Calculations on the etch step (*O)3SiF + HF(g) + NH3(g) → (*O)2SiF2 + *OH + NH3(g) (HF breaking the Si-O back bond, with NH3 as the proton's relay) on a-SiO2 (4.1 F/nm²) (fourfold-coordinated Si, initially 1.56 Å from F and 1.61/1.62/1.64 Å from its O neighbors, 1.64 Å bond dissociates, 1.45 nm² simulation cell) with r²SCAN+rVV10 (remark: this method missed its lab check on barriers; one patch of a glass that a learned potential made; one site of one small amorphous model; the surface is metastable, as it has a lower form) yield a forward barrier from the adsorbed state of 0.46 eV, a TS energy relative to isolated reactants of -0.95 eV, an energy barrier for the back reaction from the adsorbed product complex of 1.12 eV and a maximum energy increase from any state to any later state along the reaction path, counting desorption of 0.84 eV.
Calculations on a titanium vacancy defect (Vac_Ti) in rutile TiO2 (N↑ − N↓ equivalent to 1 μB at q = -1 and 0 μB at q = -2, higher-lying local minimum at q = -2) with DD-r²SCAN (remark: one charge is never the lowest (negative U); depends on the cell's size; the host also self-traps holes; such values missed their lab check) yield a vertical PL energy, valence band hole captured by the defect at q = -2 of 0.19 eV and a vertical optical ionization energy, hole to the valence band, initial charge state -1 of 3.21 eV.
With rev-vdW-DF2, we obtain for the band of the symmetric In-C stretch of CH3 bonded to In (one mode per cell) at the reacting site after the step InMe3 → InMe2* + Me* on bare Rh(111) (1.0 nm² cell) (remark: such values missed their lab check in r2SCAN+rVV10; the product may have lower forms) a ν̃_harm of 427 cm-1.
With HSE06 ΔSCF on r²SCAN+rVV10 geometries, we obtain for a C atom (in C13H17HfO; bonded to H, 2 C and Hf; C-C 1.41 to 1.42 Å, C-Hf 2.55 Å; one of 4 alike) of the adsorbed product of the step O-H* + Hf(MeCp)2Me(OMe) → O-Hf(MeCp)2(OMe)* + CH4 on hydroxylated α-Al2O3(0001) surface with 15.3 bridging OH groups per nm² (at a coverage of 0.73/nm²) (remark: not checked against measurements; the product may have lower forms) a core-level C 1s binding-energy shift (relative to C bonded to H, 2 C and Hf in gaseous Hf(MeCp)2Me(OMe), a mean over 4 such atoms) of -1.63 eV.
With DFT (r2SCAN), we obtain for an O atom (bonded to 2 In and 1 Zn; 3.19 Å from the defect) at an O vacancy (charge +2; the missing O was bonded to 2 In and 1 Zn; nearest metals Zn at 2.2 Å, In at 2.3 Å, In at 2.9 Å, Ga at 3.0 Å and In at 3.6 Å) in non-crystalline In–Ga–Zn oxide with [In]:[Ga]:[Zn] = 10:1:1 (remark: not checked against measurements; a learned potential made the glass; without the cell's charged background, about 0.2 eV higher per unit of positive charge; with the core hole its sign may differ) an initial-state O 1s core-level shift (CLS) from the mean O binding energy in the defect-free film of -0.17 eV and an initial-state oxygen 1s core-electron binding energy minus that of the same atom without the defect of -0.01 eV.
Calculations on WZ Al0.67Sc0.33N(0001) between (0001)-oriented ruthenium plates with no voltage across them (8 cation planes thick, ordered alloy with zigzag chains of the rarer cation, hcp Ru strained to fit the film, abrupt single-domain model, polarized from bottom to top, with one N moved from the film's outermost layer into the electrode at the bottom interface, one per 83 Å², neutral cell) with RPBE on r²SCAN+rVV10 geometries (remark: not checked against measurements) yield a film-to-electrode N transfer energy ΔE of 3.12 eV.
With hybrid DFT (HSE06), we obtain for a vanadium atom occupying a hafnium lattice site in HfSiO4 (I41/amd) (charge -2, spin 3/2, about C2v symmetry, nucleus: Si with 4 O at 1.60 to 1.64 Å, 3.49 Å from the atom with the most spin, mean of 2 alike) (remark: the isotropic part lacks core polarization) an eigenvalue of A(²⁹Si) closest to zero of -1.01 MHz, a middle principal silicon-29 HFC value by magnitude of -1.32 MHz and a largest-magnitude principal component of A(²⁹Si) of -2.27 MHz.
With r²SCAN-D4//ωB97X-D3(BJ), we obtain for the gas-phase dissociative ionization e⁻ + TiEt4 → TiEt3⁺ (rearranged) + C2H5 + 2 e⁻ (remark: not checked against measurements) a thermodynamic threshold energy at 0 K of 7.75 eV.
Calculations on a calcium atom occupying a zirconium lattice site paired with a nitrogen atom occupying an oxygen lattice site (Ca_Zr–N_O) in monoclinic ZrO2 (P21/c) (ground-state configuration in each charge state) with hybrid DFT (HSE06) (remark: the supercell may bias an open shell's anisotropy; not checked against measurements) yield a dE_f/dε_∥ ((001) biaxial strain, tension positive, charge state +1, E_F = E_VBM) of -146 meV/% and a first derivative of the defect formation energy with respect to tensile strain, [100] uniaxial stress, q = +1, Fermi level pinned at the top of the valence band of -72 meV/%.
With DFT (r2SCAN), we obtain for an O atom (bonded to 1 In, 1 Ga and 1 Zn; to 2 In, 1 Ga and 1 Zn without the defect; 1.78 Å from the defect) at interstitial H (charge -1; as a hydroxyl; nearest metals Zn at 2.5 Å, Zn at 2.6 Å, In at 2.7 Å, In at 2.8 Å and In at 3.1 Å) in non-crystalline In–Ga–Zn oxide with [In]:[Ga]:[Zn] = 1:3:6 (remark: such values missed their lab check; a learned potential made the glass; metals trap two of the electrons, and in HSE06 such forms are almost never as stable as charge +1) an electric quadrupole coupling constant C_Q of the O-17 nucleus of 3.80 MHz and an asymmetry parameter of the nuclear quadrupole interaction of 0.31.
Calculations on the loss of one H atom from adsorbed CH2CC to the Al/Ru-terminated RuAl(110) surface, leaving CHCC* and H* with RPBE//rev-vdW-DF2 yield a reaction barrier measured from the adsorbed reactant of 0.56 eV.
With transition-state theory with Eckart tunneling on ωB97M-V//ωB97X-D3(BJ), we obtain for the homogeneous gas reaction in which BBr3 and SiH2I2 swap ligands to yield BBr2I and SiH2BrI (remark: not checked against measurements) a log₁₀ reaction probability per collision (100 °C, high-pressure limit) of -21.6, a log₁₀ reaction probability per collision (200 °C, high-pressure limit) of -18.3, a log₁₀ reaction probability per collision (300 °C, high-pressure limit) of -16.1 and a log₁₀ reaction probability per collision (400 °C, high-pressure limit) of -14.5.